First-principles data

Task: estimate the r²SCAN result for Lu2 O7 Sc1 Ta1 (space group Cmcm, orthorhombic).
Answer: density 8.372 g/cm³, mean distance to the nearest neighbour 2.071 Å, lattice constant a 7.301 Å, lattice constant b 10.29 Å, lattice constant c 7.264 Å and mean distance from the Sc site to its 8 nearest neighbours 2.401 Å